formula, space group, functional, theoretical Eg [eV]
ScCo2NiC, P4/mmm, r2SCAN meta-GGA, 0.0